Computed values

When Pm-3m AuZn(110) on P4/mmm CoPt(100), fit 3 is calculated with r2SCAN+rVV10, the work of separation per unit area is 3.22 J/m^2, the shortest nearest-neighbor distance across the interface is 2.48 Å and the work function of AuZn minus that of CoPt is 0.188 eV.
We ran r2SCAN+rVV10 with HSE06 band edges on the Fm-3m SrSe(100)/P6_3cm YInO3(10-10) heterointerface and found that its barrier height for holes going from SrSe to YInO3 is 1.68 eV and its barrier height for electrons going from YInO3 to SrSe is 1.05 eV.
We ran r2SCAN+rVV10 on Fd-3m TiW(100) [bcc (100)] on P4/mmm NbIr(110) and found that its work of separation per unit area is 4.72 J/m^2, its shortest nearest-neighbor distance across the interface is 2.40 Å and its work function of TiW minus that of NbIr is -0.632 eV.
We ran r2SCAN+rVV10 with HSE06 band edges on the Pm-3m BaZrO3(100)/Fm-3m LaP(100) heterointerface and found that its barrier height for holes going from BaZrO3 to LaP is -3.46 eV and its barrier height for electrons going from LaP to BaZrO3 is 1.15 eV.
When P63/mmc Tb(0001) on P63/m Si3N4(0001), fit 2 is calculated with r2SCAN+rVV10 (remark: this method failed a lab check: work of separation), the work of separation per unit area is 3.96 J/m^2.
When monoclinic Cu2MoO5 (C2/m) is calculated with r2SCAN, the average volume per atom is 13.3 Å3/atom.
We ran HSE06 with r2SCAN's spin-orbit shift on the 2D heterostructure HfSSe/MoTeSe and found that its computed band gap of MoTeSe is 1.59 eV and its computed band gap of HfSSe is 1.41 eV.
When Rh(111) bonded to polar orthorhombic hafnia-type ZrO2(100) is calculated with r2SCAN+rVV10 (remark: this method failed a lab check: a work of adhesion's change between two substrates), the interface separation energy is 1.49 J/m^2, the adhesion work (no more than twice the surface energy of the metal) is 1.49 J/m^2 and the Young's contact angle is 116 degrees.
When a β-In0.5Ga1.5O3/β-Al0.25In0.5Ga1.25O3 heterostructure grown on β-In0.5Ga1.5O3(−201) is calculated with a dielectric-dependent hybrid + SOC (remark: this method failed a lab check: barrier for holes), the barrier height for holes going from β-In0.5Ga1.5O3 to β-Al0.25In0.5Ga1.25O3 is -0.0587 eV.
We ran r2SCAN+rVV10 on Fm-3m Au(111) on P3121 BeF2(10-10) and found that its shortest nearest-neighbor distance across the interface is 2.65 Å and its interfacial dipole shift is -0.832 eV.
When P6_3/mmc Ti2AlN(0001) deposited on C2/m Sb2AsS2(20-1) is calculated with r2SCAN+rVV10 (remark: this method failed a lab check: work of separation), the work of separation per unit area is 3.33 J/m^2.
We ran r2SCAN+rVV10 on Fm-3m Ni(100) deposited on R-3m NaTmS2(10-14) and found that its shortest nearest-neighbor distance across the interface is 2.32 Å and its interfacial dipole shift is 1.73 eV.